compound & space group & case & method & remark & surface energy σ [J m⁻²] \\
\hline
Sc5Te4Se & C2/m & (201) surface & r2SCAN & - & 0.6 \\
Ca3Ti2O7 & Cmc21 & (010) surface & r2SCAN+rVV10 & perhaps lowered by a distortion & 1.2 \\